[HSEsol] ZnMgBa₂Ge₂ (space group C2/m) (remark: doubtful: it includes the strain energy of another functional's geometry): mixing enthalpy with respect to P63/mmc BaZnGe and P63/mmc BaMgGe = 13.46 meV atom⁻¹